First-principles data

Formula; Symmetry; Method; Calculated least direct gap [eV]
CrCu2Se4; P-42m; r²SCAN+rVV10; 0.31
AlKSb4; Pnma; r²SCAN+rVV10; 0.50
CaFePH; P4/nmm; HSE; 1.14
La3AsO6; Cmc21; HSE; 4.45